Simulation summary

Compound, Space group, System, Functional, Remark, Result
hafnium zirconate, P2₁, "point defect N_O, chemically ordered alloy, host site 2a with 2 Zr/1 Hf/1 O coordination, d_avg = 2.21 Å", DD-RSH-CAM, -, N–O nearest-neighbour bond length for charge +2 1.37 Å; displacement of N from the lattice site in charge state +2 1.03 Å; N–O nearest-neighbour bond length for charge +1 1.50 Å; displacement of N from the lattice site in charge state +1 0.36 Å; N–Zr nearest-neighbour bond length for charge 0 2.11 Å; displacement of N from the lattice site in charge state 0 0.02 Å
magnesium aluminum oxide spinel, Fd3̄m, point defect N_O, HSE06 hybrid DFT, -, N–O nearest-neighbour bond length for charge +4 1.31 Å; displacement of N from the lattice site in charge state +4 1.52 Å; N–O nearest-neighbour bond length for charge +3 1.47 Å; displacement of N from the lattice site in charge state +3 1.25 Å; N–O nearest-neighbour bond length for charge +2 1.44 Å; displacement of N from the lattice site in charge state +2 0.92 Å
ZrO2, Pca21, "N on O's site, on the 4a site with 3 Zr + 1 O neighbours at a mean 2.23 Å", HSE06 hybrid DFT, -, N–O nearest-neighbour bond length for charge +2 1.37 Å; displacement of N from the lattice site in charge state +2 1.01 Å; N–O nearest-neighbour bond length for charge +1 1.50 Å; displacement of N from the lattice site in charge state +1 0.38 Å; N–Zr nearest-neighbour bond length for charge 0 2.11 Å; displacement of N from the lattice site in charge state 0 0.02 Å
MgO, Fm-3m, interstitial N, HSE06 hybrid DFT, -, N–O nearest-neighbour bond length for charge +3 1.40 Å; N–O nearest-neighbour bond length for charge +1 1.22 Å; N–O nearest-neighbour bond length for charge 0 1.32 Å; N–O nearest-neighbour bond length for charge -1 1.44 Å
bixbyite indium sesquioxide, Ia3̄, point defect Nᵢ, r2SCAN meta-GGA, -, N–O nearest-neighbour bond length for charge +3 1.29 Å; N–O nearest-neighbour bond length for charge +2 1.36 Å; N–O nearest-neighbour bond length for charge +1 1.26 Å; N–O nearest-neighbour bond length for charge 0 1.34 Å
ferroelectric lithium metatantalate, R3c, point defect Nᵢ, HSE06 hybrid DFT, -, N–O nearest-neighbour bond length for charge +3 1.24 Å; N–O nearest-neighbour bond length for charge +2 1.35 Å; N–O nearest-neighbour bond length for charge 0 1.32 Å; N–O nearest-neighbour bond length for charge -1 1.48 Å; N–Ta nearest-neighbour bond length for charge -3 2.04 Å
monoclinic HfO2, P21/c, "N on O's site, on the 4e site with 3 Hf + 1 O neighbours at a mean 2.19 Å", r2SCAN meta-GGA, -, N–O nearest-neighbour bond length for charge +5 1.28 Å; displacement of N from the lattice site in charge state +5 1.17 Å; N–O nearest-neighbour bond length for charge +4 1.34 Å; displacement of N from the lattice site in charge state +4 1.04 Å; N–O nearest-neighbour bond length for charge +2 1.40 Å; displacement of N from the lattice site in charge state +2 0.64 Å
anatase titania, I4₁/amd, point defect Nᵢ, DD-RSH-CAM, this charge state isn't settled, N–O nearest-neighbour bond length for charge +5 1.21 Å; N–O nearest-neighbour bond length for charge +3 1.23 Å; N–O nearest-neighbour bond length for charge +2 1.36 Å; N–O nearest-neighbour bond length for charge -1 1.43 Å